First-principles data

## HfO2 [Pca21], Ti on Hf's site next to a vacancy of Hf
HSE06 results
remark: Ti_Hf–v_Hf(+2) can rearrange into a lower defect; the host may rearrange around Ti_Hf–v_Hf(+2); Ti_Hf–v_Hf can rearrange into a lower defect
metastable (+2/+1) defect level above the top of the valence band: 0.77 eV
metastable (+2/+1) defect level below the bottom of the conduction band: 5.32 eV

## α-Al2O3 [R-3c], C on Al's site next to Ge on Al's site
HSE06 results
remark: C_Al–Ge_Al(-6) has rearranged away from the named sites; some electrons of C_Al–Ge_Al(-6) may be the host's own; C_Al–Ge_Al(-6) may not be converged
metastable (−5/−6) defect level above the top of the valence band: 7.24 eV
metastable (−5/−6) defect level below the bottom of the conduction band: 0.87 eV

## baddeleyite (zirconium dioxide), F–N complex (F_O–N_O)
r2SCAN results
remark: F_O–N_O(+5) may not be converged
metastable (+5/+4) defect level above the top of the valence band: 0.68 eV